DFT results

Q: What does DFT (r2SCAN) give for Ti5Co2 (C2/c)?
A: The enthalpy of formation is -0.1 eV/atom.

Q: What does DFT (r2SCAN) give for FeNi6Al (P4/mmm)?
A: The enthalpy of formation is -0.3 eV/atom.

Task: estimate the DFT (r2SCAN) result for Cs2Ba(SeO3)2 (R-3m).
Answer: enthalpy of formation -1.8 eV/atom

Q: What does DFT (r2SCAN) give for Ta2FeB2 (Immm)?
A: The enthalpy of formation is -0.7 eV/atom.

Q: What does r²SCAN+U give for MnVO4 (Cm)?
A: The enthalpy of formation is -2.2 eV/atom.

Task: estimate the r²SCAN+rVV10 result for Na3Nd2DyTe6 (C2/m).
Answer: enthalpy of formation -1.6 eV/atom

Q: What does DFT (r2SCAN) give for ordered La3In0.75Al0.25 (P4/mmm)?
A: The enthalpy of formation is -0.3 eV/atom.

Task: estimate the DFT (r2SCAN) result for tantalum disilicide (TaSi2) (I4/mmm).
Answer: enthalpy of formation -0.4 eV/atom
Experiment gives TaSi2 (hexagonal, P6222) a formation enthalpy of -28.5 kcal/mol (298 K).

Q: What does DFT (r2SCAN) give for cobalt monoboride (CoB) (Pnma)?
A: The enthalpy of formation is -0.3 eV/atom.

Task: estimate the r²SCAN+rVV10 result for K6SrBr8 (Fm-3m).
Answer: enthalpy of formation -2.1 eV/atom

Task: estimate the DFT (r2SCAN) result for Ba2PbPuO6 (Fm-3m).
Answer: enthalpy of formation -2.6 eV/atom

Task: estimate the DFT (r2SCAN) result for SrCuIn6 (P4/mmm).
Answer: enthalpy of formation -0.3 eV/atom

Q: What does DFT (r2SCAN) give for CaIrZnAl (C2/m)?
A: The enthalpy of formation is -0.6 eV/atom.

Q: What does DFT (r2SCAN) give for BaAu4In2Bi (R-3m)?
A: The enthalpy of formation is -0.4 eV/atom.

Q: What does DFT (r2SCAN) give for SrPtSeO6 (P312)?
A: The enthalpy of formation is -1.4 eV/atom.

Q: What does DFT (r2SCAN) give for AgIn5 (P4/mmm)?
A: The enthalpy of formation is 0.0 eV/atom.